1. uranium zirconium carbide UZr3C4 (Pm-3m): r²SCAN energy of formation -0.79 eV/atom
2. sodium aluminum germanide Na4AlGe (P4/nmm): r²SCAN energy of formation -0.11 eV/atom
3. ZrNI (P2_1/c): r2SCAN+rVV10 density 5.27 g/cm³, energy above competing phases -131 meV/atom, cohesive energy 5.75 eV/atom; vs measured: ZrNI (FeOCl type, Pmmn): density = 5.31 g/cm³ (X-ray density, X-ray powder diffraction)
4. Ag2TeBr6 (P-31m): r2SCAN+rVV10, averaged at 300 K mean hole mass 3.19 mₑ
5. rhodium iridium phosphide RhIrP (F-43m), pair: Ir Rh: PET-MAD, in a cluster expansion on structures that the potential relaxed and DFT didn't disordering temperature by a learned potential's cluster expansion 90 K, temperature of full disorder by a learned potential's cluster expansion 99 K, share of antisites at 1000 K by a learned potential's cluster expansion 50 %, ordering energy by a learned potential's cluster expansion 6 meV per atom
6. barium chloride BaCl3 (P6_3/mmc): r2SCAN+rVV10 (remark: the magnetic order is undecided) largest atomic moment 0.33 μB, magnetisation 0.11 T, size of the spin polarisation at Fermi level 100 %, lead of parallel spins over the best other order 0.0 meV per magnetic atom
7. K2TlAsS3 (Cm): HSE calculated band gap 2.80 eV
8. thorium cobalt silicide ThCoSi (I4_1md): GGA-PBEsol energy of formation -0.72 eV/atom
9. BaAgTeCl (P4/nmm), temperature: 300, bands: hse06, doping: 19: Boltzmann transport at a constant relaxation time (r2SCAN's bands fitted to HSE06's, with spin-orbit coupling) Seebeck coefficient with 10¹⁹ electrons per cm³ at 300 K from the bands alone -185 μV/K, conductivity mass with 10¹⁹ electrons per cm³ at 300 K 0.35 mₑ, complexity factor with 10¹⁹ electrons per cm³ at 300 K 1.2, peak power factor with electrons at 300 K for 10 fs 2.9 μW/(cm K²), peak power factor with electrons at 300 K for 10 fs along the best axis 3.8 μW/(cm K²), ratio of the best axis's peak power factor with electrons at 300 K to the worst axis's at that doping 3.1
10. rubidium thallium fluoride Rb3TlF6 (I4/mmm): HSE calculated band gap 4.92 eV
11. hexagonal antiperovskite Ba3SbN (P6_3/mmc): r2SCAN, of the electrons alone birefringence 0.077, refractive index 3.002
12. ZrCuGe (Pnma): r²SCAN width of the hyperbolic range of photon energy 0.00 eV, chroma C* 3, lightness L* 75, redness a* 0.00, yellowness b* 3, least plasma energy over polarisations 2.69 eV
13. potassium bismuth hafnium oxide KBiHf2O6 (R3): HSE calculated band gap 4.84 eV
14. tetragonal BaMoO4: r²SCAN density-of-states mass of the electrons 4.61 mₑ, electron mass in the lightest direction 2.29 mₑ, electron mass in the heaviest direction 22.81 mₑ, electrons' distance to the next band at their edge 0.16 eV, density-of-states mass of the holes 9.29 mₑ, hole mass in the lightest direction 3.54 mₑ
15. intermetallic ThGa2 (I4_1/amd): r2SCAN+rVV10, from the optical spectrum plasma energy of the free electrons 2.02 eV
16. TeO2 (C2/c): GGA-PBEsol net moment 0.00 μB/atom
17. strontium vanadium oxide Sr19V12O49 (P3), element: O: r2SCAN, initial state alone mean initial-state estimate of the O 1s binding energy 528.14 eV, range of the initial-state estimates of O 1s over the sites 3.51 eV
18. intermetallic LiPd (Cmcm): r²SCAN energy of formation -0.27 eV/atom
19. HgSeO2F (P-1): r²SCAN volume 20.7 Å³/atom
20. cesium calcium iodide CsCaI3 (Cmcm): r2SCAN+rVV10 density 4.28 g/cm³, energy above competing phases 7 meV/atom, cohesive energy 3.32 eV/atom; vs measured: CsCaI3 (Pnma): density = 4.1 g/cm³ (single crystal)
21. lithium beryllium antimonide LiBeSb (P6_3mc): GGA-PBEsol net moment 0.00 μB/atom
22. CoSc(BO3)2 (R32): HSE calculated band gap 3.90 eV
23. Na5Li5Sb2 (P-3m1): r²SCAN net moment 0.00 μB/atom
24. zinc chloride ZnCl2 (R3): r2SCAN+rVV10 (remark: without LO-TO splitting) top optical phonon 312 cm-1